{"compound": "In2V2O7", "space_group": "#12", "method": "r2SCAN+U", "remark": "the magnetic order is undecided", "net spin moment [Bohr magnetons per atom]": 0.18}
{"compound": "Nb2Au2C", "space_group": "#164", "method": "r2SCAN", "computed band gap [eV]": 0.00}
{"compound": "PtAlSi", "space_group": "#216", "system": "(110) surface", "method": "PBEsol", "E_vac − EF [eV]": 4.80}
{"compound": "Bi3SnTa3WO16", "space_group": "P-1", "method": "HSE06", "computed band gap [eV]": 3.11}
{"compound": "MgRh2Sn2", "space_group": "#164", "method": "r2SCAN", "formation energy [eV atom⁻¹]": -0.54}
{"compound": "Li2CdGeO4", "space_group": "#4", "method": "HSEsol", "computed band gap [eV]": 4.08}
{"compound": "CsGaTe2", "space_group": "C2/c", "method": "HSE06", "computed band gap [eV]": 2.12}
{"compound": "AcSCl", "space_group": "#216", "method": "r2SCAN", "band gap temperature coefficient near 300 K at fixed lattice (r2SCAN phonons) [meV/K]": -1.134}
{"compound": "Ca2Pt2O7", "space_group": "#227", "system": "(331) surface", "method": "r2SCAN", "specific surface energy [J/m^2]": 1.45}
{"compound": "CdIn4Sb4Se", "space_group": "#160", "method": "r2SCAN+rVV10", "modulus of elasticity in shear [GPa]": 21, "Young's modulus E [GPa]": 54}
{"compound": "BiIrS3", "space_group": "#62", "method": "r2SCAN+rVV10", "crystal density [g/cm3]": 8.26, "energy above the convex hull of competing phases [meV per atom]": 12, "cohesive energy of the solid [eV atom⁻¹]": 4.37}
{"compound": "LaIn2", "space_group": "#74", "system": "(011) surface", "method": "r2SCAN", "E_vac − EF [eV]": 3.54}
{"compound": "Ni2SiO4", "space_group": "#62", "method": "HSE06", "formation energy [eV atom⁻¹]": -2.12, "lab value": "formation enthalpy = -335.85 kcal/mol (298 K)"}
{"compound": "Y3Cd2Ga4Si2", "space_group": "#164", "method": "r2SCAN", "computed band gap [eV]": 0.00}
{"compound": "Ag6Re2O8TeSe", "space_group": "P21", "method": "r2SCAN", "formation energy [eV atom⁻¹]": -0.94}
{"compound": "PbZn2GeO6", "space_group": "#146", "method": "r2SCAN", "net spin moment [Bohr magnetons per atom]": 0.00}